DFT results

Within r²SCAN, tetragonal Ca4Al6WO16 (I-4) is found to have an effective mass of electrons of 0.56 m0.

Within r²SCAN, triclinic CsAlAs2O7 (P-1) is found to have an effective mass of electrons of 0.50 m0.

Within r²SCAN, monoclinic Tl2Cd3F8 (C2/m) is found to have an effective mass of electrons of 0.59 m0.

Mn3Ti5O16 (Cm) was studied in r2SCAN+U, where its effective mass of electrons equals 5.00 m0.

rhombohedral CaNiF6 (R-3) was studied in r2SCAN+U, where its effective mass of electrons equals 9.60 m0.

Within r2SCAN+rVV10, monoclinic Nd2NI3 (C2/m) is found to have an effective mass of electrons of 1.20 m0.

Within r2SCAN+rVV10, rhombohedral KNa2SbCl6 (R3) is found to have an effective mass of electrons of 2.00 m0.

Within r²SCAN, monoclinic FrSc(CO3)2 (C2/c) is found to have an effective mass of electrons of 1.10 m0.